First-principles data

Formula & Symmetry & Theory & Result \\
\hline
Bi6NpO12 & R-3 & DFT (r2SCAN) & shortest Np–O distance 2.07 angstrom; shortest Bi–O distance 2.15 angstrom \\
Au6SnBi & Pmm2 & DFT (r2SCAN) & shortest Au–Au distance 2.81 angstrom; shortest Au–Sn distance 2.94 angstrom; shortest Au–Bi distance 3.02 angstrom \\
LiTlHfCl6 & P-31c & r2SCAN+rVV10 & shortest Hf–Cl distance 2.46 angstrom; shortest Li–Cl distance 2.54 angstrom; shortest Tl–Cl distance 3.14 angstrom \\
LiAmF4 & I41/a & DFT (r2SCAN) & shortest Li–F distance 1.90 angstrom; shortest Am–F distance 2.35 angstrom \\
AuSbTe & P3m1 & r2SCAN+rVV10 & shortest Au–Sb distance 2.79 angstrom; shortest Au–Te distance 2.86 angstrom \\
Sc6RuIn2 & P-62m & DFT (r2SCAN) & shortest Sc–Ru distance 2.65 angstrom; shortest Sc–In distance 3.08 angstrom \\
C12H12O2S & P1 & r2SCAN+rVV10 & shortest C–H distance 1.08 angstrom; shortest C–O distance 1.22 angstrom; shortest C–C distance 1.34 angstrom; shortest C–S distance 1.82 angstrom \\
KSrCeCl6 & P-31c & r2SCAN+U & shortest Ce–Cl distance 2.78 angstrom; shortest Sr–Cl distance 2.90 angstrom; shortest K–Cl distance 3.18 angstrom \\
Ba2Zr6BBr17 & I4/m & r2SCAN+rVV10 & shortest Zr–B distance 2.33 angstrom; shortest Zr–Br distance 2.68 angstrom; shortest Ba–Br distance 3.31 angstrom \\
Y5Al & Cmmm & DFT (r2SCAN) & shortest Y–Al distance 3.37 angstrom; shortest Y–Y distance 3.37 angstrom \\
AmBS3 & Pna21 & DFT (r2SCAN) & shortest B–S distance 1.80 angstrom; shortest Am–S distance 2.87 angstrom \\
KBaLaBr6 & P-31c & r2SCAN+rVV10 & shortest La–Br distance 2.94 angstrom; shortest Ba–Br distance 3.21 angstrom; shortest K–Br distance 3.22 angstrom \\
Mg5Ag3 & I4/mmm & DFT (r2SCAN) & shortest Mg–Ag distance 2.83 angstrom; shortest Mg–Mg distance 2.96 angstrom \\
Ca2PdRuO6 & C2/m & DFT (r2SCAN) & shortest Ru–O distance 1.95 angstrom; shortest Pd–O distance 2.06 angstrom; shortest Ca–O distance 2.27 angstrom \\
HfFeRuSi & F-43m & DFT (r2SCAN) & shortest Fe–Si distance 2.61 angstrom; shortest Hf–Fe distance 2.61 angstrom; shortest Hf–Ru distance 2.61 angstrom \\
C8H16O4 & I4 & r2SCAN+rVV10 & shortest C–H distance 1.09 angstrom; shortest C–O distance 1.42 angstrom \\